Relaxed structures from a DFT study of Mg on In's site at the In core of the 90° Shockley partial in InP (F-43m)

They can include metastable forms and reference structures, such as a clean host or a free molecule. Learned potentials proposed many of the starting structures, and made any amorphous part.

The defect in the dipole's cell (In287MgP288, charge +1), relaxed in r2SCAN:
576
Lattice="20.4103 -20.5032 0.021 22.9027 20.5032 -0.0398 0 0 16.707" pbc="T T T"
In 23.621 -16.656 0.016
In 18.699 -13.24 0.01
P 11.415 -10.671 0.024
P 28.301 -7.256 -0.003
In 8.97 -6.354 0.017
In 30.701 -6.424 0.019
P 30.782 -3.859 0.005
P 37.695 -3.928 -0.002
P 8.892 -3.784 0.019
In 3.973 -2.98 0.012
In 1.123 0.429 0.009
In 8.321 0.431 0.049
P 36.878 2.936 -0.007
P 17.419 6.427 -0.007
P 24.592 6.422 -0.01
P 31.879 6.36 0.039
In 34.304 7.248 -0.006
In 19.815 7.271 -0.012
In 27.014 7.27 -0.002
P 12.648 9.8 -0.016
P 19.834 9.824 -0.001
P 27.055 9.833 -0.007
In 15.043 10.634 0.027
In 22.231 10.689 -0.012
In 29.475 10.693 0.009
P 22.184 13.248 -0.016
P 29.456 13.261 -0.012
In 17.394 14.028 -0.006
In 24.589 14.103 -0.02
P 24.464 16.661 -0.036
In 19.642 17.494 -0.031
P 3.556 -0.441 0.081
In 31.862 3.781 0.112
P 15.007 13.18 0.085
In 33.185 -3.084 0.286
P 33.935 -0.613 0.901
P 36.007 -0.628 1.742
In 12.67 -6.329 2.041
P 12.749 -3.747 1.963
P 30.05 -0.494 2.001
P 15.691 -0.418 2.047
P 22.931 -0.429 2.045
In 25.375 0.448 1.983
In 40.855 0.448 2.041
In 11.516 0.66 1.979
In 6.756 3.908 2.047
In 9.054 7.303 2.035
P 22.852 20.057 2.049
P 17.627 -17.508 2.091
In 20.037 -16.649 2.098
P 19.913 -14.096 2.094
P 27.08 -14.053 2.071
In 15.028 -13.27 2.1
In 22.317 -13.24 2.094
P 15.035 -10.691 2.095
P 22.285 -10.684 2.086
P 29.445 -10.663 2.076
In 31.857 -9.889 2.084
In 10.21 -9.774 2.117
In 17.463 -9.83 2.094
In 24.682 -9.818 2.087
P 31.844 -7.353 2.088
P 17.518 -7.263 2.094
P 24.72 -7.264 2.08
P 10.227 -7.185 2.107
In 19.944 -6.408 2.086
In 27.117 -6.416 2.08
P 27.226 -3.858 2.069
P 5.237 -3.81 2.111
P 20.095 -3.847 2.084
In 36.516 -3.141 2.101
In 22.519 -2.97 2.07
In 29.622 -3.035 2.089
In 7.658 -2.912 2.14
In 15.261 -2.941 2.054
In 4.822 0.436 2.132
In 18.134 0.412 2.066
P 4.401 2.978 2.078
P 18.456 2.968 2.059
P 25.696 2.994 2.055
P 11.378 3.154 2.063
In 35.543 3.719 2.08
In 20.862 3.844 2.065
In 28.153 3.826 2.068
In 13.808 3.935 2.071
P 35.505 6.316 2.07
P 20.988 6.402 2.077
P 28.236 6.393 2.079
P 13.823 6.468 2.083
In 30.67 7.237 2.131
In 16.235 7.26 2.085
In 23.392 7.277 2.078
P 16.24 9.805 2.11
P 23.432 9.837 2.079
P 30.701 9.819 2.097
In 18.632 10.66 2.088
In 25.844 10.698 2.08
P 18.585 13.213 2.091
P 25.817 13.262 2.072
In 20.972 14.085 2.074
In 28.233 14.129 2.078
P 20.842 16.641 2.057
In 23.229 17.51 2.051
In 34.226 -6.535 2.219
P 7.303 -0.361 2.247
P 33.031 2.886 2.249
P 34.167 -3.998 2.408
In 32.352 0.418 2.648
P 12.344 -0.488 4.048
In 28.825 0.431 4.032
In 37.089 0.427 3.993
In 11.606 -2.973 4.119
P 26.44 -0.436 4.118
P 39.571 -0.437 4.059
In 21.741 0.437 4.141
P 22.06 2.986 4.146
P 36.85 2.97 4.149
In 39.29 3.836 4.132
In 24.484 3.854 4.142
P 10.243 6.532 4.139
P 24.445 16.651 4.143
In 19.642 17.526 4.133
P 21.232 -17.522 4.183
In 23.628 -16.659 4.189
P 16.275 -14.108 4.182
P 23.506 -14.106 4.182
In 18.696 -13.251 4.18
In 25.896 -13.245 4.178
P 11.418 -10.684 4.196
P 18.677 -10.691 4.176
P 25.852 -10.695 4.174
In 28.245 -9.86 4.169
In 13.834 -9.781 4.177
In 21.089 -9.833 4.174
P 21.14 -7.275 4.167
P 28.247 -7.321 4.17
P 13.862 -7.196 4.161
In 30.659 -6.586 4.183
In 16.312 -6.374 4.175
In 23.544 -6.403 4.166
In 9.021 -6.263 4.201
P 30.641 -4.064 4.161
P 37.706 -3.902 4.202
P 16.426 -3.807 4.175
P 23.685 -3.847 4.156
P 9.043 -3.653 4.212
In 3.945 -2.988 4.188
In 18.893 -2.971 4.164
In 26.089 -2.982 4.153
P 3.564 -0.443 4.172
P 19.29 -0.429 4.176
In 1.151 0.433 4.15
In 14.737 0.449 4.208
P 29.35 2.95 4.178
P 14.919 3.001 4.151
P 7.86 3.115 4.167
In 17.322 3.845 4.158
In 10.22 4.01 4.196
P 17.401 6.398 4.175
P 24.604 6.417 4.158
P 31.875 6.351 4.242
In 34.306 7.231 4.165
In 12.651 7.307 4.171
In 19.8 7.254 4.166
In 27.024 7.277 4.163
P 12.64 9.842 4.171
P 19.826 9.809 4.173
P 27.073 9.847 4.163
In 15.052 10.621 4.207
In 22.222 10.679 4.167
In 29.495 10.724 4.176
P 22.177 13.237 4.162
P 29.501 13.306 4.163
In 17.396 14.046 4.185
In 24.579 14.095 4.157
In 31.845 3.772 4.331
P 15.028 13.158 4.261
In 8.363 0.603 4.414
In 32.927 -3.121 4.486
P 32.253 -0.632 5.125
In 10.821 0.606 5.762
P 30.172 -0.627 5.943
P 36.127 -0.5 6.138
In 40.828 0.432 6.149
P 17.531 -7.26 6.248
P 20.104 -3.85 6.238
In 29.582 -3.12 6.234
In 22.526 -2.974 6.244
P 22.926 -0.433 6.225
In 25.339 0.462 6.226
P 18.48 2.977 6.248
P 25.676 3.005 6.241
P 11.425 3.058 6.205
In 20.887 3.843 6.241
In 13.812 3.891 6.25
In 28.118 3.855 6.238
P 13.829 6.437 6.241
In 9.048 7.308 6.243
In 23.398 7.268 6.247
P 25.801 13.242 6.244
In 20.975 14.096 6.247
In 28.214 14.1 6.246
P 20.838 16.655 6.225
In 23.227 17.523 6.229
P 22.864 20.074 6.196
P 17.602 -17.52 6.264
In 20.02 -16.665 6.269
P 19.902 -14.108 6.271
P 27.074 -14.057 6.284
In 22.308 -13.252 6.271
In 15.072 -13.229 6.272
P 15.053 -10.663 6.261
P 22.277 -10.694 6.265
P 29.443 -10.656 6.266
In 31.851 -9.865 6.287
In 10.214 -9.779 6.284
In 17.48 -9.821 6.262
In 24.673 -9.828 6.26
P 24.706 -7.274 6.257
P 31.844 -7.327 6.296
P 10.229 -7.19 6.285
In 19.954 -6.407 6.252
In 27.106 -6.442 6.26
In 12.671 -6.324 6.275
P 27.189 -3.89 6.254
P 5.199 -3.848 6.27
P 12.742 -3.736 6.291
In 36.51 -3.048 6.274
In 7.606 -2.929 6.283
In 15.25 -2.926 6.288
P 6.997 -0.434 6.331
In 4.625 0.427 6.307
In 18.12 0.431 6.292
P 4.372 2.982 6.269
In 35.637 3.842 6.28
In 6.735 3.899 6.282
P 20.994 6.402 6.252
P 28.225 6.414 6.259
P 35.555 6.402 6.255
In 16.231 7.256 6.269
In 30.657 7.262 6.306
P 16.241 9.802 6.294
P 23.43 9.828 6.253
P 30.697 9.835 6.271
In 18.635 10.653 6.262
In 25.842 10.681 6.252
P 18.595 13.203 6.263
In 34.237 -6.524 6.364
P 15.658 -0.385 6.404
P 33.216 2.94 6.43
P 34.192 -3.981 6.483
In 33.846 0.466 6.821
P 10.544 -0.452 8.088
P 26.634 -0.426 8.241
In 29.123 0.44 8.183
In 37.367 0.404 8.171
In 28.267 -9.8 8.35
P 21.139 -7.266 8.345
P 13.897 -7.24 8.336
In 16.338 -6.407 8.342
In 23.546 -6.397 8.346
P 16.488 -3.852 8.329
P 23.694 -3.835 8.335
In 18.933 -2.992 8.335
In 26.099 -2.954 8.334
In 11.269 -2.923 8.279
P 19.372 -0.458 8.316
P 39.757 -0.452 8.285
In 21.772 0.443 8.31
P 36.878 2.935 8.347
P 7.926 2.986 8.338
P 22.069 2.991 8.333
P 29.383 2.98 8.306
P 15.001 3.114 8.337
In 39.294 3.849 8.328
In 10.279 3.913 8.303
In 17.379 3.907 8.342
In 24.486 3.868 8.333
P 24.595 6.422 8.342
P 10.247 6.457 8.31
In 34.304 7.246 8.348
In 12.648 7.268 8.329
In 19.833 7.287 8.343
P 12.645 9.806 8.338
P 27.05 9.827 8.347
In 22.237 10.696 8.342
P 29.438 13.243 8.342
P 22.184 13.253 8.337
In 17.394 14.029 8.347
In 24.588 14.104 8.334
P 24.456 16.661 8.318
In 19.643 17.495 8.323
P 21.214 -17.524 8.364
In 23.606 -16.656 8.373
P 16.28 -14.096 8.365
P 23.505 -14.098 8.363
In 18.701 -13.245 8.362
In 25.884 -13.195 8.357
P 11.416 -10.674 8.378
P 18.677 -10.685 8.353
P 25.869 -10.647 8.352
In 13.843 -9.811 8.357
In 21.09 -9.826 8.353
P 28.299 -7.249 8.353
In 8.948 -6.378 8.375
In 30.701 -6.421 8.372
P 30.781 -3.856 8.358
P 37.697 -3.926 8.352
P 8.851 -3.82 8.377
In 3.963 -2.981 8.368
P 3.544 -0.442 8.434
In 1.115 0.426 8.364
In 8.161 0.412 8.422
P 17.44 6.448 8.353
P 31.879 6.359 8.392
In 27.016 7.266 8.351
P 19.841 9.836 8.353
In 15.042 10.635 8.382
In 29.47 10.68 8.362
P 15.007 13.182 8.438
In 14.535 0.603 8.522
In 31.861 3.781 8.464
In 33.186 -3.083 8.639
P 33.935 -0.612 9.255
In 12.059 0.609 9.825
P 36.008 -0.627 10.096
P 12.759 -3.723 10.291
In 25.395 0.451 10.331
P 17.626 -17.509 10.448
P 27.077 -14.058 10.428
P 22.283 -10.683 10.442
P 29.442 -10.663 10.429
In 31.853 -9.883 10.437
In 17.465 -9.838 10.443
In 24.68 -9.815 10.443
P 17.524 -7.274 10.438
P 24.717 -7.26 10.435
P 31.842 -7.348 10.442
In 19.947 -6.412 10.436
In 27.115 -6.411 10.436
In 12.675 -6.305 10.389
P 20.105 -3.852 10.431
P 27.223 -3.853 10.424
In 22.527 -2.968 10.421
In 29.62 -3.032 10.443
In 15.288 -2.937 10.395
P 30.044 -0.491 10.354
P 15.919 -0.449 10.4
P 22.959 -0.428 10.387
In 18.29 0.426 10.429
In 40.86 0.447 10.4
P 4.387 2.976 10.434
P 18.508 2.982 10.425
P 25.703 2.998 10.411
P 11.426 3.05 10.378
In 35.542 3.718 10.434
In 28.158 3.828 10.422
In 6.745 3.899 10.397
In 20.9 3.857 10.427
In 13.787 3.958 10.398
P 35.505 6.315 10.424
P 21.003 6.413 10.432
P 28.239 6.395 10.433
P 13.839 6.489 10.43
In 9.051 7.302 10.384
In 16.246 7.272 10.441
In 23.403 7.283 10.433
P 23.436 9.842 10.433
In 18.637 10.667 10.443
In 25.846 10.698 10.434
P 18.588 13.219 10.445
P 25.812 13.26 10.426
In 20.974 14.089 10.429
In 28.228 14.123 10.433
P 20.843 16.645 10.413
In 23.23 17.512 10.408
P 22.86 20.06 10.416
In 20.036 -16.65 10.456
P 19.912 -14.097 10.451
In 15.028 -13.273 10.454
In 22.316 -13.24 10.451
P 15.036 -10.694 10.45
In 10.214 -9.77 10.471
P 10.234 -7.182 10.457
P 5.224 -3.819 10.465
In 36.516 -3.14 10.455
In 7.646 -2.925 10.503
In 4.782 0.432 10.505
In 30.673 7.238 10.485
P 16.246 9.816 10.464
P 30.704 9.82 10.45
In 34.226 -6.534 10.573
P 7.237 -0.385 10.641
P 33.029 2.886 10.603
P 34.167 -3.997 10.761
In 32.349 0.418 11.001
P 12.347 -0.418 12.207
In 37.088 0.428 12.347
In 11.649 -2.883 12.448
P 39.571 -0.437 12.414
In 28.825 0.433 12.39
P 21.233 -17.521 12.543
In 23.629 -16.659 12.548
P 16.275 -14.107 12.537
P 23.506 -14.107 12.539
In 18.695 -13.25 12.536
In 25.897 -13.245 12.532
P 18.676 -10.69 12.532
P 25.851 -10.694 12.529
In 28.245 -9.86 12.523
In 13.832 -9.774 12.528
In 21.088 -9.831 12.53
P 21.138 -7.272 12.524
P 28.245 -7.32 12.525
P 13.863 -7.189 12.508
In 30.658 -6.585 12.538
In 16.319 -6.39 12.518
In 23.541 -6.399 12.521
In 9.034 -6.247 12.548
P 30.639 -4.063 12.515
P 16.447 -3.834 12.509
P 23.683 -3.842 12.513
In 3.947 -2.99 12.545
In 18.907 -2.979 12.512
In 26.088 -2.978 12.51
P 19.401 -0.45 12.533
P 26.438 -0.431 12.48
In 1.158 0.433 12.525
In 14.754 0.401 12.473
In 21.817 0.439 12.505
P 14.925 2.976 12.459
P 22.078 2.992 12.514
P 29.351 2.952 12.535
P 36.849 2.97 12.504
P 7.878 3.1 12.504
In 17.314 3.835 12.504
In 39.29 3.837 12.488
In 24.497 3.861 12.504
In 10.251 3.976 12.454
P 17.408 6.393 12.525
P 24.611 6.423 12.515
P 10.249 6.508 12.472
In 34.307 7.233 12.519
In 12.648 7.314 12.508
In 19.803 7.254 12.519
In 27.031 7.283 12.518
P 12.638 9.848 12.521
P 19.829 9.809 12.526
P 27.078 9.852 12.518
In 22.224 10.681 12.522
In 29.501 10.731 12.529
P 22.178 13.238 12.517
P 29.512 13.313 12.514
In 17.396 14.048 12.54
In 24.581 14.095 12.513
P 24.446 16.652 12.5
In 19.642 17.527 12.489
P 11.419 -10.682 12.551
P 37.706 -3.9 12.557
P 9.075 -3.638 12.553
P 3.573 -0.443 12.569
P 31.875 6.352 12.598
In 15.051 10.624 12.559
P 15.028 13.161 12.615
In 31.846 3.773 12.686
In 32.926 -3.121 12.84
In 8.361 0.587 12.762
P 32.25 -0.631 13.479
In 10.888 0.663 13.968
P 30.171 -0.627 14.299
P 36.124 -0.501 14.49
In 40.825 0.433 14.505
P 11.428 3.096 14.522
In 13.819 3.901 14.54
P 17.603 -17.518 14.619
In 20.021 -16.662 14.627
P 19.902 -14.106 14.627
P 27.084 -14.061 14.633
In 15.07 -13.225 14.625
In 22.308 -13.25 14.626
P 15.052 -10.659 14.612
P 22.275 -10.692 14.621
P 29.447 -10.665 14.614
In 31.853 -9.868 14.64
In 10.216 -9.77 14.638
In 17.479 -9.818 14.618
In 24.672 -9.826 14.613
P 17.528 -7.258 14.606
P 24.705 -7.272 14.612
P 31.844 -7.329 14.65
P 10.236 -7.18 14.634
In 19.951 -6.406 14.61
In 27.105 -6.442 14.615
In 12.674 -6.302 14.618
P 27.188 -3.889 14.609
P 5.216 -3.842 14.623
P 20.102 -3.849 14.6
P 12.753 -3.714 14.627
In 29.581 -3.121 14.589
In 15.275 -2.952 14.616
In 22.525 -2.972 14.603
In 36.508 -3.048 14.628
In 7.632 -2.942 14.62
P 15.734 -0.441 14.622
P 22.937 -0.433 14.614
In 18.166 0.408 14.589
In 25.347 0.464 14.599
P 4.394 2.982 14.622
P 18.461 2.967 14.603
P 25.68 3.008 14.604
In 20.868 3.84 14.597
In 35.636 3.843 14.633
In 6.759 3.896 14.616
In 28.121 3.858 14.596
P 13.832 6.446 14.576
P 20.992 6.4 14.606
P 28.227 6.418 14.615
P 35.555 6.403 14.609
In 9.061 7.296 14.576
In 16.233 7.259 14.611
In 23.397 7.268 14.601
P 16.242 9.805 14.645
P 23.432 9.829 14.607
P 30.7 9.842 14.625
In 18.637 10.653 14.614
In 25.844 10.684 14.606
P 18.596 13.203 14.617
P 25.808 13.245 14.598
In 20.975 14.096 14.601
In 28.224 14.104 14.597
P 20.839 16.655 14.58
In 23.228 17.523 14.585
P 22.859 20.073 14.558
In 34.236 -6.524 14.718
P 7.07 -0.44 14.731
In 4.678 0.43 14.689
In 30.659 7.267 14.661
P 34.191 -3.982 14.837
P 33.216 2.941 14.785
In 33.844 0.466 15.174
P 10.867 -0.348 16.477
In 29.123 0.439 16.542
In 37.363 0.404 16.523
In 11.323 -2.904 16.649
P 39.75 -0.454 16.637
P 26.635 -0.428 16.609
In 10.271 3.937 16.609
P 21.226 -17.522 16.716
P 16.279 -14.093 16.717
P 23.511 -14.098 16.714
In 25.89 -13.196 16.703
P 18.674 -10.68 16.711
P 25.871 -10.649 16.702
In 13.842 -9.805 16.708
In 21.088 -9.824 16.708
In 28.272 -9.808 16.698
P 21.136 -7.264 16.703
P 13.893 -7.233 16.684
In 16.335 -6.401 16.701
In 23.544 -6.397 16.702
P 16.477 -3.845 16.696
P 23.692 -3.836 16.694
In 18.924 -2.988 16.693
In 26.098 -2.956 16.691
P 19.32 -0.449 16.692
In 21.734 0.44 16.682
Mg 14.935 0.649 16.66
P 7.939 2.988 16.689
P 22.053 2.987 16.688
P 29.385 2.98 16.662
P 14.904 3.095 16.672
In 17.306 3.883 16.684
In 24.473 3.867 16.688
In 39.292 3.851 16.681
P 10.254 6.471 16.662
In 12.661 7.261 16.673
